Computed values

Task: estimate the GGA-PBEsol result for bismuth iridium oxide (Bi6IrO12) (R-3, no. 148).
Answer: heat of formation -1.2 eV atom⁻¹

Q: What does HSE give for ordered ZnGe0.5Si0.5N2 (Pmn2_1, no. 31)?
A: The heat of formation is -0.5 eV atom⁻¹.

Q: What does r²SCAN give for hafnium nitride (HfN) (P6_3/mmc, no. 194)?
A: The heat of formation is -2.0 eV atom⁻¹.
Experiment gives HfN (Fm-3m) a formation enthalpy of -369.3 kJ/mol (298 K).

Q: What does r²SCAN give for the Tb-Cu-Hg compound TbCu4Hg (F-43m, no. 216)?
A: The heat of formation is -0.3 eV atom⁻¹.

Task: estimate the HSEsol result for lithium zinc fluoride (Li2ZnF4) (Imma, no. 74).
Answer: heat of formation -2.8 eV atom⁻¹

Task: estimate the r²SCAN+U result for CrSnAsO6 (P-31c).
Answer: heat of formation -1.9 eV atom⁻¹

Q: What does r²SCAN give for holmium nickel germanide (HoNiGe3) (Cmmm, no. 65)?
A: The heat of formation is -0.6 eV atom⁻¹.

Task: estimate the r²SCAN+rVV10 result for potassium tantalum telluride (KTa2Te4) (C2/m, no. 12).
Answer: heat of formation -0.6 eV atom⁻¹

Task: estimate the HSE result for Ag2BeGeO4 (Pc).
Answer: heat of formation -1.4 eV atom⁻¹

Q: What does r²SCAN give for eta-Mo6Fe6C?
A: The heat of formation is 0.0 eV atom⁻¹.

Task: estimate the r²SCAN+U result for Ba2CuCr2F14 (C2/c).
Answer: heat of formation -3.1 eV atom⁻¹

Q: What does r²SCAN give for Heusler Co2FeIn (Fm-3m, no. 225)?
A: The heat of formation is 0.0 eV atom⁻¹.

Task: estimate the r²SCAN result for the La-Ga-Sn compound La4Ga2Sn5 (P2/m, no. 10).
Answer: heat of formation -0.8 eV atom⁻¹

Task: estimate the r²SCAN+rVV10 result for Tl2BeCl4 (P21/m).
Answer: heat of formation -1.5 eV atom⁻¹

Task: estimate the r²SCAN+U result for BaCu8Mg2V6O26 (Pm).
Answer: heat of formation -1.9 eV atom⁻¹

Q: What does r²SCAN give for the Th-Pd-In compound Th2Pd2In (P4/mbm, no. 127)?
A: The heat of formation is -0.8 eV atom⁻¹.